Compound; Symmetry; Case; Theory; Remark; Result
ZrNiSi2; P4/nmm; -; r2SCAN; -; formation energy -0.67 eV/atom
GeSi13C14; P3; B incorporated on the C sublattice; the study of a defect (r2SCAN+rVV10, against HSE06's band edges, with one trapped carrier's self-interaction removed); -; defect's formation energy in mid-gap, under the growth that favours it 1.67 eV
Mn3N4; Pnma; -; r2SCAN; -; volume 9.6 Å³/atom
KAgTeS3; P21/c; -; r2SCAN+rVV10; -; "density 3.96 g/cm³; energy above competing phases -10 meV/atom; cohesive energy 3.13 eV/atom"
Al3Si; Pm-3m; (100) surface; r2SCAN; -; surface energy 0.86 J/m2
CaYAlO4; Pnma; -; r2SCAN; -; "density 3.82 g/cm³; energy above competing phases 0 meV/atom; cohesive energy 6.54 eV/atom"
KSr2HfTi2ON5; P4/nmm; -; HSE06; -; calculated least direct gap 2.02 eV
Li2PtAl2; R-3m; -; r2SCAN, harmonic; -; "lowest optical phonon at Γ (negative if imaginary) by r2SCAN 187 cm⁻¹; highest phonon at Γ without the LO shift by r2SCAN 433 cm⁻¹; lowest phonon among the waves that double the cell (negative if imaginary) by r2SCAN 68 cm⁻¹; most imaginary phonon (negative, or 0 if there is none) by r2SCAN 0 cm⁻¹; top of the phonon spectrum by r2SCAN 445 cm⁻¹; mean phonon frequency by r2SCAN 265 cm⁻¹"
In2SiF6; Fm-3m; (111) surface; r2SCAN+rVV10; -; ionization energy 6.58 eV
Ca2PtGa3; Cm; (20-1) surface; r2SCAN; -; surface energy 0.71 J/m2
PdAlGe2Ir2Te3; P21/c; -; HSE06; -; calculated band gap 0.85 eV
Ba2N; P63mc; -; optB86b-vdW; -; "barrier to sliding 0.03 meV/Å²; barrier to sliding, at the harder gap if there are two 0.03 meV/Å²"
ScSi2; Cmcm; -; r2SCAN; -; net magnetic moment 0.00 μB/atom
GaTe3; P-3m1; (01-13) surface; r2SCAN+D4; perhaps lowered by a distortion; surface energy 0.19 J/m2
WAlCN; P63mc; -; r2SCAN; -; volume 9.4 Å³/atom
wurtzite ZnS; P63mc; -; an optimally tuned hybrid (PBE-based, with a spin-orbit correction); -; calculated excess of the least direct gap over the band gap, by the optimally tuned hybrid 0.00 eV